BaMg₂Te₃ [P-4m2, No. 115] by r2SCAN meta-GGA -> density 4.50 g/cm³, formation energy ΔE_cp relative to the most competing phases 71 meV per atom, cohesive energy per atom 3.39 eV per atom